crystal & symmetry & case & lab value & method & remark & result \\
\hline
rhombohedral Li4ZnSb2 & R3m, rhombohedral & - & - & r2SCAN+rVV10 & - & heat of formation -0.59 eV/atom \\
tetragonal LaSbSe & P4/nmm, tetragonal & - & - & r2SCAN+rVV10 & - & heat of formation -1.78 eV/atom \\
hexagonal Hf2NS & P63/mmc, hexagonal & - & - & linear response in PBEsol & - & λ 0.64 \\
hexagonal Zn4In2O7 & P63/mmc, hexagonal & - & - & r2SCAN & or more & hole effective mass in the heaviest direction 50 mₑ \\
orthorhombic tantalum oxide phosphate & Ama2, orthorhombic & - & - & r2SCAN & - & hydrostatic piezoelectric charge coefficient 15.8 pC/N; minimum principal strain per unit electric field along the polar axis -5.6 pC/N; largest shear piezoelectric strain constant 24.4 pC/N; largest squared coupling factor of the thickness-shear mode 24.2 % \\
cubic PtInSn & F-43m, cubic & - & - & phonons alone in PBEsol, at 300 K & - & electronic mean free path ℓ at T = 300 K 16.6 nm \\
rhombohedral LiSnP & R-3m, rhombohedral & - & - & r2SCAN & - & heat of formation -0.34 eV/atom \\
monoclinic MgGa2Ge2O8 & P21/c, monoclinic & - & - & HSE06 & - & net spin moment 0.00 Bohr magnetons per atom \\
trigonal La2UO6 & P-3m1, trigonal & - & - & r2SCAN, of the electrons alone, at long wavelengths & - & refractive index (RI) 2.349; Δn 0.192 \\
trigonal PbGeTeO6 & P312, trigonal & temperature: 300 & - & Boltzmann equation in PET-OMat (on a structure that the potential relaxed and DFT didn't) & - & MFP below which phonons contribute 50% of κ_lat at 300 K (ML potential, BTE) 10.3 nm \\
cubic YPd2Cd & Fm-3m, cubic & - & - & r2SCAN & - & shear modulus G 26 GPa; Young's modulus of elasticity 72 GPa \\
rhombohedral Pd3Tl2Te2 & R-3m, rhombohedral & - & - & PBEsol, Reuss's bound at 300 K & - & bulk modulus in the Reuss approximation at 300 K calculated with the PBEsol functional 53 GPa \\
YInTe2 & R-3m & - & - & rev-vdW-DF2 & - & heat of formation -1.01 eV/atom \\
orthorhombic As2SO6 & P21212, orthorhombic & - & As2SO6 (phase not stated): formation enthalpy -1194.3 kJ/mol (298.15 K) & r2SCAN+D4 & - & heat of formation -1.32 eV/atom \\
monoclinic zirconium(IV) oxide & P21/m, monoclinic & - & ZrO2 (phase not stated): formation enthalpy -1098.2 kJ/mol & r2SCAN+rVV10 & - & heat of formation -3.78 eV/atom \\
rhombohedral ThSb2O2(BO3)2 & R-3m, rhombohedral & - & - & r2SCAN+rVV10 & - & mean atomic volume 11.8 Å³ per atom \\
CsMnP & P4/nmm & - & - & HSE06 & - & calculated band gap 1.53 eV \\
monoclinic ZrTe2I2 & C2/m, monoclinic & - & - & r2SCAN+rVV10 & - & conduction-band density of states effective mass 1.04 mₑ; smallest principal value of the conduction-band effective mass tensor 0.22 mₑ; heaviest principal electron mass 2.24 mₑ; vertical energy gap from the conduction band edge to the next band up 0.47 eV; hole DOS mass 2.92 mₑ; smallest principal effective mass of holes 0.72 mₑ \\
ZrOSe & Pnma & - & - & r2SCAN+rVV10 & - & density 5.64 g/cc; cohesive energy 6.49 eV/atom \\
orthorhombic Hf2ZrN3I3 & Pmmn, orthorhombic & - & - & HSE06 & - & calculated lowest direct bandgap 2.44 eV; calculated band gap with SOC 2.32 eV \\
orthorhombic Fe4O5 & Cmcm, orthorhombic & - & - & r2SCAN+U & - & calculated lowest direct bandgap 0.82 eV \\
cubic Cs2PbHgBr6 & Fm-3m, cubic & - & - & HSE06 & - & calculated lowest direct bandgap 2.47 eV \\
monoclinic Sr2HfZrO6 & P21/c, monoclinic & - & - & r2SCAN & without LO-TO splitting & ω_max(Γ) 800 cm-1 \\
orthorhombic GeTeSe & I212121, orthorhombic & - & - & r2SCAN+rVV10 & - & heat of formation -0.15 eV/atom \\